formula, space group, method, remark, alloy formation enthalpy from the P6/mmm parent compounds KBi4O6I and NaBi4O6I [meV per atom]
ordered K0.5Na0.5Bi4O6I, Immm, RPBE, doubtful: it includes the strain energy of another functional's geometry, 0.314